Computed values

PBEsol gives IrIn₃ (P4₂/mnm, tetragonal) a formation energy per atom of -0.12 eV/atom.

PBE predicts that K2ClBr (P4/mmm) has a formation energy per atom of -1.83 eV/atom.